| compound | symmetry | system | functional | remark | surface energy γ [J/m2] | lab value |
|---|---|---|---|---|---|---|
| Sr3CrN3 | P63/m | (0001) surface, 7.8 Å film | GGA-PBEsol | doubtful: a reported test of magnetic order or of stability may not show what is said of it | 0.7 | - |
| MgCd3S4(010) slab | P21/m | slab thickness = 5.7 Å | GGA-PBEsol | - | 0.9 | - |
| marcasite-type CrSb2(010) slab | - | slab thickness = 10.3 Å | r²SCAN | not the ground state; doubtful: it includes the strain energy of another functional's geometry | 0.8 | - |
| Sc3In2N5(010) slab | Immm | slab thickness = 9.1 Å | GGA-PBEsol | - | 1.1 | - |
| VMoN2 | P-3m1 | (10-10) surface, 9.6 Å film | GGA-PBE | doubtful: it includes the strain energy of another functional's geometry | 2.1 | - |
| TiO2(B) | - | (001) surface, slab thickness = 6.3 Å | GGA-PBE | - | 0.4 | TiO2 (rutile, P42/mnm): mean surface energy 2.2 J/m² (surface enthalpy) |
| tetragonal WSi2 | I4/mmm | (110) surface, 9.1 Å film | GGA-PBEsol | - | 2.5 | - |
| CaMnSn | P4/nmm | (100) surface, 11.1 Å film | r²SCAN | not the ground state; doubtful: it includes the strain energy of another functional's geometry | 1.0 | - |
| GaAl2P3 | P3m1 | (11-20) surface, 7.7 Å film | revPBE | doubtful: it includes the strain energy of another functional's geometry | 0.8 | - |
| B1 ScP(001) slab | - | slab thickness = 8.0 Å | BLYP | doubtful: it includes the strain energy of another functional's geometry | 0.5 | - |
| InGa2AlP4(010) slab | Cm | slab thickness = 9.9 Å | MACE-MPA-0 (machine-learned potential) | - | 0.7 | - |
| D022 TaAl3 | I4/mmm | (100) surface, 3.9 Å film | EAM (force field) | - | 1.1 | - |
| CoFe(100) slab | Cmmm | slab thickness = 9.9 Å | SevenNet-0 (machine-learned potential) | - | 2.7 | - |
| sphalerite-type CdTe(110) slab | - | slab thickness = 4.7 Å | GGA-PBE | - | 0.2 | - |
| YTaC2(10-10) slab | R-3m | slab thickness = 5.6 Å | GGA-PBE | doubtful: it includes the strain energy of another functional's geometry | 3.0 | - |
| Ru2Al3(001) slab | I4/mmm | slab thickness = 14.3 Å | PET-MAD-S 1.6 (machine-learned potential) | - | 1.5 | - |
| PtNiSi2 | Pmc21 | (010) surface, 5.8 Å film | GGA-PBE | doubtful: it includes the strain energy of another functional's geometry | 2.0 | - |
| Hf3ZrCN(010) slab | Amm2 | slab thickness = 3.8 Å | r²SCAN | doubtful: it includes the strain energy of another functional's geometry | 2.3 | - |
| TaAsP(100) slab | C2/m | slab thickness = 4.0 Å | r²SCAN | - | 1.1 | - |
| tetragonal AgGaS2(110) slab | - | slab thickness = 4.1 Å | vdW-DF | doubtful: it includes the strain energy of another functional's geometry | 0.4 | - |
| TaNbC(11-20) slab | P3m1 | slab thickness = 9.3 Å | GGA-PBE | doubtful: it includes the strain energy of another functional's geometry | 3.3 | - |
| zinc-blende CdS | F-43m | (110) surface, 16.7 Å film | PET-OMAD-S (machine-learned potential) | - | 0.4 | - |
| CdHgZnTe3(010) slab | Imm2 | slab thickness = 4.5 Å | SevenNet-l3i5 (machine-learned potential) | - | 0.1 | - |
| Fe2GeSi | P21 | (100) surface, 4.6 Å film | GGA-PBE | - | 1.4 | - |
| ZrTiS4(010) slab | P21/m | slab thickness = 7.5 Å | GGA-PBEsol | doubtful: it includes the strain energy of another functional's geometry | 0.8 | - |
| alpha-LiAlO2(11-20) slab | R-3m | slab thickness = 4.2 Å | MACE-MPA-0 (machine-learned potential) | - | 2.1 | - |
| TiSi(100) slab | Cmmm | slab thickness = 7.2 Å | GGA-PBEsol | - | 1.7 | - |
| ZrCuSi2(100) slab | P4/nmm | slab thickness = 7.3 Å | PET-OMat-S (machine-learned potential) | - | 1.8 | - |
| ScInN2 | Pmmn | (010) surface, 9.1 Å film | LDA | doubtful: it includes the strain energy of another functional's geometry | 1.2 | - |
| rock salt HfC(001) slab | Fm-3m | slab thickness = 7.0 Å | SevenNet-0 (machine-learned potential) | - | 1.8 | HfC (phase not stated): mean surface energy 1.825 J/m² (1773 K, multiphase equilibrium) |
| La2Ni2In(100) slab | P4/mbm | slab thickness = 15.0 Å | r²SCAN | - | 1.1 | - |
| NiAg2Cu3(100) slab | C2/m | slab thickness = 8.0 Å | PET-OMat-S (machine-learned potential) | - | 1.2 | - |